First-principles data

compound	symmetry	case	experiment	theory	remark	surface energy γ [J/m^2]
LiIn	Pm-3m	(110) surface, 14.2 Å film	-	r²SCAN	-	0.4
MoCo2B4	Immm	(001) surface, 18.5 Å film	-	GGA-PBEsol	-	2.6
tetragonal LaC2	-	(001)-oriented surface, film thickness 19.6 Å	-	PBE+D3(BJ)	doubtful: it includes the strain energy of another functional's geometry	1.1
Mg2Pt3O8	No. 166	(0001)-oriented surface, film thickness 9.7 Å	-	GGA-PBEsol	-	0.7
LaFe2Ge2	No. 139	(101)-oriented surface, film thickness 3.8 Å	-	DFT-LDA	doubtful: it includes the strain energy of another functional's geometry	1.8
zinc-blende GaP	F-43m	(110) surface, 3.9 Å film	surface energy = 1.5 J/m² (single crystal, (110) face, indentation bend fracture)	GGA-PBE	-	0.6
delta-Ni2Al3	-	(0001)-oriented surface, film thickness 4.9 Å	-	PET-OMat-S (machine-learned potential)	-	1.6
zinc-blende HgS	-	(110)-oriented surface, film thickness 10.4 Å	-	PW91	doubtful: it includes the strain energy of another functional's geometry	0.2
half-Heusler TiFeSb	-	(110)-oriented surface, film thickness 6.2 Å	-	BLYP	doubtful: it includes the strain energy of another functional's geometry	1.2
TiNbB2	No. 38	(010)-oriented surface, film thickness 8.2 Å	-	r²SCAN	-	3.7
Sr3Ca2O5	No. 12	(010)-oriented surface, film thickness 3.5 Å	-	SevenNet-0+D3(BJ) (machine-learned potential)	-	1.1
GaSb	No. 119	(100)-oriented surface, film thickness 21.8 Å	-	DFT-LDA	doubtful: it includes the strain energy of another functional's geometry	0.5
antifluorite Na2Se	No. 225	(110)-oriented surface, film thickness 4.8 Å	-	DFT-LDA	-	0.4
Na3Ag2Cl5	No. 12	(100)-oriented surface, film thickness 22.9 Å	-	GGA-PBE	-	0.4
Na2CdSi	No. 216	(110)-oriented surface, film thickness 7.4 Å	-	GGA-PBE	-	0.4
Cd2SeTe	No. 31	(100)-oriented surface, film thickness 8.9 Å	-	DFT-LDA	doubtful: it includes the strain energy of another functional's geometry	0.3
β-NaFeO2-type LiInSe2	-	(010)-oriented surface, film thickness 12.8 Å	-	PET-OMAD-S+D3(BJ) (machine-learned potential)	-	0.6
CuPt-ordered In2AsSb	-	(11-20)-oriented surface, film thickness 4.5 Å	-	r²SCAN	doubtful: it includes the strain energy of another functional's geometry	0.4
Cs2YAgF6	Fm-3m	(110) surface, 10.0 Å film	-	r²SCAN	-	0.3
Ca2CuO2Cl2	No. 139	(100)-oriented surface, film thickness 5.7 Å	-	r²SCAN	doubtful: it includes the strain energy of another functional's geometry	1.0
W2C	No. 60	(010)-oriented surface, film thickness 6.0 Å	-	RPBE	doubtful: it includes the strain energy of another functional's geometry	3.2
Ag	Fm-3m	(111) surface, 7.0 Å film	Ag (Fm-3m): mean surface energy = 1.14 J/m² (crystal-vapor)	PET-OMAD-S (machine-learned potential)	-	1.0
rock-salt LuS	No. 225	(110)-oriented surface, film thickness 7.5 Å	-	GGA-PBE	doubtful: it includes the strain energy of another functional's geometry	1.1
Pt2CdZn	No. 123	(110)-oriented surface, film thickness 6.1 Å	-	r²SCAN	-	1.5